Computed values

4H-SiC, V_Si–P_Si center, 4H polytype, charge -1, spin 1, on the hexagonal site of Si and the quasi-cubic site of Si, about Cs symmetry, nucleus: C with 4 Si at 1.88 to 1.91 Å, 2.95 Å from the atom with the most spin, mean of 2 alike by HSE06 -> isotropic ¹³C hyperfine coupling a 6.58 MHz, axial ¹³C hyperfine coupling b (A∥ = a + 2b) 2.66 MHz, net spin on the atom (in its Voronoi cell) 0.044 electrons, net s spin on the atom (in its PAW sphere) 0.003 electrons, net p spin on the atom (in its PAW sphere) 0.027 electrons
diamond cubic Si [#227], H_i–C_Si center, charge 0, spin 1/2, about C3v symmetry, nucleus: C with 1 H at 1.12 Å and 3 Si at 1.97 Å, part of the defect, 3.26 Å from the atom with the most spin by PBEsol on HSE06 geometries -> isotropic ¹³C hyperfine coupling a 81.3 MHz, axial ¹³C hyperfine coupling b (A∥ = a + 2b) 4.43 MHz, net spin on the atom (in its Voronoi cell) 0.049 electrons
C [Fd-3m], interstitial H, charge 0, spin 1/2, about D3d symmetry, nucleus: C with 4 C at 1.54 to 1.56 Å, 2.53 Å from the atom with the most spin, mean of 12 alike by DD-PBE0 on HSE06 geometries -> isotropic ¹³C hyperfine coupling a 5.80 MHz, axial ¹³C hyperfine coupling b (A∥ = a + 2b) 0.80 MHz, net spin on the atom (in its Voronoi cell) 0.005 electrons
α-quartz SiO2 [#154], Sn_Si–C_Si center, charge +1, spin 1/2, about C1 symmetry, nucleus: C with 3 O at 1.26 to 1.29 Å, part of the defect, 2.53 Å from the atom with the most spin by DD-PBE0 on HSE06 geometries -> isotropic ¹³C hyperfine coupling a 0.11 MHz, axial ¹³C hyperfine coupling b (A∥ = a + 2b) 1.04 MHz, net spin on the atom (in its Voronoi cell) -0.001 electrons
alpha-Al2O3 [R-3c], C on O's site, charge +3, spin 1/2, about C1 symmetry, nucleus: C with 2 O at 1.41 to 1.43 Å and 2 Al at 2.16 to 2.18 Å, part of the defect and with the most spin by PBEsol on HSE06 geometries -> isotropic ¹³C hyperfine coupling a 93.0 MHz, axial ¹³C hyperfine coupling b (A∥ = a + 2b) 64.9 MHz, net spin on the atom (in its Voronoi cell) 0.566 electrons
monoclinic HfO2 [#14], C_O center, charge -1, spin 1/2, on the O site with 4 Hf at a mean 2.20 Å, about C1 symmetry, nucleus: C with 4 Hf at 2.15 to 2.27 Å, part of the defect and with the most spin by r²SCAN on HSE06 geometries (remark: this charge is never the stable one; in a test radical the isotropic part was over 25% off the all-electron value) -> isotropic ¹³C hyperfine coupling a 72.3 MHz, axial ¹³C hyperfine coupling b (A∥ = a + 2b) 59.7 MHz
β-Ga2O3, N_O–C_O center, charge 0, spin 1/2, on the O site with 3 Ga at a mean 1.87 Å and the O site with 3 Ga at a mean 1.87 Å, about Cs symmetry, nucleus: C with 1 N at 1.43 Å and 3 Ga at 2.01 to 2.06 Å, part of the defect and with the most spin by HSE06 (remark: this charge is never the stable one) -> isotropic ¹³C hyperfine coupling a 40.3 MHz, axial ¹³C hyperfine coupling b (A∥ = a + 2b) 48.7 MHz, net spin on the atom (in its Voronoi cell) 0.498 electrons, net s spin on the atom (in its PAW sphere) 0.015 electrons, net p spin on the atom (in its PAW sphere) 0.262 electrons
zincite (ZnO), C_O center, charge +1, spin 3/2, about C3v symmetry, nucleus: C with 4 Zn at 2.14 to 2.17 Å, part of the defect and with the most spin by HSE06 (remark: this charge is never the stable one) -> isotropic ¹³C hyperfine coupling a 20.6 MHz, axial ¹³C hyperfine coupling b (A∥ = a + 2b) 0.24 MHz, net spin on the atom (in its Voronoi cell) 2.010 electrons, net s spin on the atom (in its PAW sphere) 0.046 electrons, net p spin on the atom (in its PAW sphere) 1.051 electrons